DFT results

formula & space group & functional & G$_{H}$ [GPa] & aggregate Young's modulus Y (VRH) [GPa] & c$_{11}$ [GPa] & c$_{12}$ [GPa] & c$_{13}$ [GPa] & c$_{33}$ [GPa] \\
\hline
Bi$_{3}$SbSe$_{6}$ & R$\bar{3}$m, #166 & PBE+D3(BJ) & 24.31 & 60.46 & 88.45 & 24.50 & 25.30 & 44.66 \\